DFT results

ωB97X-D3(BJ) predicts that the gas-phase ligand-exchange reaction RuOF4 + GeH4 → RuH(O)F3 + GeH3F has a Ru-F distance (reacting bond in the first reactant) of 1.83 Å, a Ru-F Mayer bond order (reacting bond in the first reactant) of 0.83, a Hirshfeld charge on the Ru in the first reactant of 1.00 e, a Ge-H distance (reacting bond in the second reactant) of 1.53 Å, a Ge-H Mayer bond order (reacting bond in the second reactant) of 0.96 and a Hirshfeld charge on the Ge in the second reactant of 0.24 e.